Computed values

Formula; Symmetry; System; Method; Remark; Result
Mg-Nb-Co compound MgNbCo2; P4/mmm, #123; -; r2SCAN; -; "density of states within about 0.2 eV of the Fermi level 0.548 states/eV per atom; spin polarisation near the Fermi level 27.63 %; largest spin moment on one atom 1.105 μB"
Au-Cu-In compound AuCu2In; P4/mmm, #123; -; r2SCAN; -; "density of states within about 0.2 eV of the Fermi level 0.266 states/eV per atom; Drude plasma energy (mean over directions) 8.677 eV; Drude plasma energy (in the basal plane) 8.701 eV; Drude plasma energy (along c) 8.627 eV; resistivity times mean free path, ρλ (mean over directions) 8.448 10⁻¹⁶ Ω m²; resistivity times mean free path, ρλ (in the basal plane) 8.523 10⁻¹⁶ Ω m²"
Sc3Sb2S; P-3m1, #164; -; r2SCAN; -; "density of states within about 0.2 eV of the Fermi level 0.331 states/eV per atom; Drude plasma energy (mean over directions) 3.230 eV; Drude plasma energy (in the basal plane) 3.643 eV; Drude plasma energy (along c) 2.183 eV; resistivity times mean free path, ρλ (mean over directions) 25.51 10⁻¹⁶ Ω m²; resistivity times mean free path, ρλ (in the basal plane) 20.19 10⁻¹⁶ Ω m²"
Ag-Au compound Ag3Au5; Amm2, #38; -; PBEsol; -; density of states within about 0.2 eV of the Fermi level 0.305 states/eV per atom
Lu-Zr-Rh compound Lu2ZrRh; P4/mmm, #123; constrained to the Hf2ZrRh lattice; LDA; -; "density of states within about 0.2 eV of the Fermi level 0.999 states/eV per atom; mean Fermi velocity 3.181 10⁵ m/s"
Hf3CO2; Immm, #71; (001)-plane biaxial strain: -1%; vdW-DF-cx; -; density of states within about 0.2 eV of the Fermi level 0.285 states/eV per atom
Ta-Ir-Cu compound Ta3Ir4Cu; Pmmm, #47; -; SG4; -; density of states within about 0.2 eV of the Fermi level 0.790 states/eV per atom
Ba-In-Ga compound BaIn2Ga2; I4/mmm, #139; -; PBEsol; -; density of states within about 0.2 eV of the Fermi level 0.244 states/eV per atom
Ta-Ti-Al compound TaTi4Al5; P4/mmm, #123; -; mBEEF; -; density of states within about 0.2 eV of the Fermi level 0.707 states/eV per atom
Y6O; P-31m; -; LDA; -; density of states within about 0.2 eV of the Fermi level 1.458 states/eV per atom
Zr-Ru compound Zr4Ru; I4/m, #87; -; r2SCAN; -; density of states within about 0.2 eV of the Fermi level 1.054 states/eV per atom
C15 ZrCo2; Fd-3m; +1.6% uniaxial strain along [001], other dimensions held; HSE06; -; density of states within about 0.2 eV of the Fermi level 0.861 states/eV per atom
Y-Pd-In-Al compound Y3PdIn2Al3; P-62m, #189; -; HSE06; -; density of states within about 0.2 eV of the Fermi level 0.243 states/eV per atom
Mg-Ru-Ga compound MgRuGa; Pmmm, #47; -; r²SCAN-L; -; "density of states within about 0.2 eV of the Fermi level 0.570 states/eV per atom; mean Fermi velocity 4.672 10⁵ m/s"
palladium platinum germanide PdPtGe; P4/nmm, #129; constrained to the PdNiGe lattice; PBEsol; -; "density of states within about 0.2 eV of the Fermi level 0.137 states/eV per atom; Drude plasma energy (mean over directions) 3.726 eV; Drude plasma energy (in the basal plane) 3.990 eV; Drude plasma energy (along c) 3.131 eV; resistivity times mean free path, ρλ (mean over directions) 25.20 10⁻¹⁶ Ω m²; resistivity times mean free path, ρλ (in the basal plane) 20.74 10⁻¹⁶ Ω m²"
Ta-W-V compound Ta3W2V; P4/mmm, #123; -; LDA (VWN); -; density of states within about 0.2 eV of the Fermi level 1.067 states/eV per atom
Mg6LaTi; P4/mmm; -; BLYP; not the ground state; "density of states within about 0.2 eV of the Fermi level 0.646 states/eV per atom; spin polarisation near the Fermi level 9.62 %; largest spin moment on one atom 1.194 μB"
MgAgZn2; I-4m2; -; r2SCAN; -; "density of states within about 0.2 eV of the Fermi level 0.227 states/eV per atom; mean Fermi velocity 11.28 10⁵ m/s; shear modulus (Hill average) 18.85 GPa; Young's modulus (Hill average) 52.32 GPa; elastic constant C11 98.74 GPa; elastic constant C12 63.11 GPa"
strontium gold phosphide SrAu4P2; R-3m, #166; -; v2-sregTM; -; density of states within about 0.2 eV of the Fermi level 0.186 states/eV per atom
Zr3MoIr2; Cmmm; on the lattice of Ti3MoIr2; PBEsol; -; density of states within about 0.2 eV of the Fermi level 0.447 states/eV per atom
B2 CoGa; Pm-3m; +6.75% shear strain between [001] and [110]; OFR2; -; "density of states within about 0.2 eV of the Fermi level 0.666 states/eV per atom; mean Fermi velocity 2.597 10⁵ m/s; energy relative to the unstrained cell 20.73 meV/atom; shear stress 8.628 GPa"
Y-Cu-Al compound Y3Cu2Al; P4/mmm, #123; -; SCAN; -; density of states within about 0.2 eV of the Fermi level 0.572 states/eV per atom
RuCu2Al4; I4/mmm; -; PBEsol; -; "density of states within about 0.2 eV of the Fermi level 0.482 states/eV per atom; shear modulus (Hill average) 67.52 GPa; Young's modulus (Hill average) 174.4 GPa; elastic constant C11 210.5 GPa; elastic constant C12 100.4 GPa; elastic constant C13 117.2 GPa"
vanadium zirconium platinum sulfide VZrPtS6; P3m1, #156; -; rVV10; -; "density of states within about 0.2 eV of the Fermi level 0.321 states/eV per atom; spin polarisation near the Fermi level 75.53 %; largest spin moment on one atom 1.192 μB"